Calculated properties

B3LYP-D4/C-PCM predicts that HF/H3O⁺-mediated cleavage of the Zr–N bond in aqueous solution (oxidised zirconium nitride surface modelled as a Zr(OH)3-NHZr(OH)3 cluster) (3 extra explicit H2O, [preassociated etchant] = 1 M, via initial coordination of the entering group to the metal) (remark: this method missed its lab check; rough, as its top isn't a saddle; the metal has fewer neighbors than in many solids, so may react far more easily than its film; the metal may hold too few waters; ωB97M-V's barriers on metals are below measured ones; forms with a further bridge, which can be much lower, were left out) has a free energy difference at 25 °C between the two points that fix the ωB97M-V barrier (upper minus lower) of 51.4 kJ/mol.
B3LYP-D4/C-PCM gives Si–Si scission by aqueous N(CH3)4⁺/OH⁻ in Si(SiH3)F2-SiH3 (Si cluster model) (microsolvated by 3 additional H2O, c(preassociated etchant) = 1 mol/L, associative path) (remark: this method missed its lab check) a free energy difference at 25 °C between the two points that fix the ωB97M-V barrier (upper minus lower) of 50.8 kJ/mol.
B3LYP-D4/C-PCM predicts that the aqueous cleavage of the Si-O bond of Si(OSiH3)2(OH)-OSiH3 (a cluster model of SiO2) by H2F3⁻ (3 further explicit waters, etchant at 1 mol/L, associative path) (remark: this method missed its lab check) has a free energy difference at 25 °C between the two points that fix the ωB97M-V barrier (upper minus lower) of 63.5 kJ/mol.
B3LYP-D4/C-PCM gives Si–Ge bond cleavage in SiH(SiH3)2-GeH3 (a cluster model of SiGe) by F⁻ in aqueous solution (3 additional explicit water molecules, 1 M etchant, associative mechanism) (remark: this method missed its lab check; ωB97M-V's barriers for Ge and SiGe are far above those from measured etch rates) a free energy difference at 25 °C between the two points that fix the ωB97M-V barrier (upper minus lower) of 113.0 kJ/mol.